DFT results

The reaction O-H* + O-B(OEt)2* → (O)2B(OEt)* + EtOH (later ligand exchange; following O-H* + B(OEt)3 → O-B(OEt)2* + EtOH; the grafted B is bonded to one O of the surface) on amorphous SiO2 with 4.1 OH per nm² (1.45 nm² cell) was studied in rev-vdW-DF2//r²SCAN+rVV10 (remark: r2SCAN+rVV10 missed its lab check on barriers; one patch of a glass that a learned potential made), where its activation energy equals 0.91 eV, its back-reaction barrier from the surface-bound products equals 0.25 eV and its effective activation barrier E_eff (maximum height of any state above any preceding state, desorption included) equals 1.03 eV.
The reaction Si-H* + Mg(EtCp)2 → Si-Mg(EtCp)* + EtCpH (ligand exchange on a hydrogen-ended surface) on Si(100)-2×1 fully terminated by H–Si–Si–H dimers (computational cell spanning 1.18 nm^2) was studied in HSE06-D3(BJ)//r²SCAN+rVV10 (remark: not checked against measurements), where its reaction barrier with respect to the adsorbed initial state equals 1.26 eV, its transition state energy ETS referenced to the non-interacting reactants equals 0.41 eV, its back-reaction barrier from the surface-bound products equals 0.73 eV and its effective activation barrier E_eff (maximum height of any state above any preceding state, desorption included) equals 1.26 eV.
Within HSE06-D3(BJ)//r²SCAN+rVV10 with a ωB97M-V cluster correction, the etch step (*N)2(*NH)Si(OH) + H2O(g) + NH3(g) → (*N)(*NH)Si(OH)2 + *NH + NH3(g) (H2O breaking the Si-N back bond (to *N), with NH3 as the proton's relay) on β-Si3N4(0001) with NH2 and NH coverages of 6.0 and 6.0 nm⁻² (lateral cell size: 1.50 nm²) (remark: r2SCAN+rVV10 missed its lab check on barriers) is found to have an activation energy Ea with respect to the adsorbed reactant state of 2.42 eV, a transition state energy ETS referenced to the free reactants of 1.55 eV, an energy barrier for the back reaction from the adsorbed product complex of 0.90 eV and a ΔE_overall (maximum of later-state minus earlier-state energy, incl. desorption) of 2.42 eV.